| Crystal | Symmetry | Case | Theory | Remark | Result |
|---|---|---|---|---|---|
| Sc$_{2}$NbVSi$_{4}$ | Pm | 1/1 SL | optB88-vdW | - | density of states within about 0.4 eV of the Fermi level 0.469 states/eV per atom |
| InGa$_{2}$N$_{2}$Sb | Imm2 | - | PW91 | - | density of states within about 0.4 eV of the Fermi level 0.182 states/eV per atom |
| V2SSeTe2 | #156 | - | PBE | - | density of states within about 0.4 eV of the Fermi level 0.516 states/eV per atom; spin polarisation near the Fermi level -25.02 %; largest spin moment on one atom 1.087 μB |
| RuOs | P$\bar{6}$m2 | 1/1 SL | PBE | - | density of states within about 0.4 eV of the Fermi level 0.701 states/eV per atom; Drude plasma energy (mean over directions) 8.576 eV; Drude plasma energy (in the basal plane) 8.160 eV; Drude plasma energy (along c) 9.352 eV; resistivity times mean free path, ρλ (mean over directions) 5.075 10⁻¹⁶ Ω m²; resistivity times mean free path, ρλ (in the basal plane) 5.748 10⁻¹⁶ Ω m² |
| NbCr2RuCN | Pm | 2 + 2 superlattice | LDA | doubtful: a missing or small moment may come from starting with too little spin, or none | density of states within about 0.4 eV of the Fermi level 0.704 states/eV per atom |
| Fe4NiPtB6 | #12 | (2+2) SL | PBE | doubtful: the average over energy may be far from the value at the Fermi level itself, and can even change the other way | density of states within about 0.4 eV of the Fermi level 0.551 states/eV per atom; spin polarisation near the Fermi level -24.61 % |
| TiNbCuRuAl$_{4}$ | P$\bar{4}$m2 | 2/2 SL | PBE | - | density of states within about 0.4 eV of the Fermi level 0.647 states/eV per atom |
| Hf$_{4}$CN$_{3}$ | C2/m | - | SCAN | - | density of states within about 0.4 eV of the Fermi level 0.252 states/eV per atom |
| WGaB | Cmcm | - | r2SCAN | - | density of states within about 0.4 eV of the Fermi level 0.193 states/eV per atom |
| In4N2SbAs | Pmm2 | 1 + 1 superlattice | optB88-vdW | - | density of states within about 0.4 eV of the Fermi level 0.292 states/eV per atom |
| AgAu | P4/mmm | 1/1 SL | WC | doubtful: the k-mesh, or the interpolation on it, may be too coarse | density of states within about 0.4 eV of the Fermi level 0.266 states/eV per atom |
| MnCrNi$_{2}$As$_{2}$ | Pm | 2/2 SL | PBE | - | density of states within about 0.4 eV of the Fermi level 0.730 states/eV per atom; spin polarisation near the Fermi level -13.88 %; largest spin moment on one atom 2.911 μB |
| AgPd | Pmmn | 2/2 SL | PBE | doubtful | density of states within about 0.4 eV of the Fermi level 0.595 states/eV per atom |
| ordered Sn$_{0.75}$Ge$_{0.25}$ | P$\bar{4}$m2 | - | LDA | - | density of states within about 0.4 eV of the Fermi level 0.095 states/eV per atom |
| TaNbW$_{2}$C$_{2}$N$_{2}$ | Pm | 2/2 SL | r2SCAN | - | density of states within about 0.4 eV of the Fermi level 0.114 states/eV per atom |
| YIrAl | Imma | - | r2SCAN+rVV10 | - | density of states within about 0.4 eV of the Fermi level 0.575 states/eV per atom |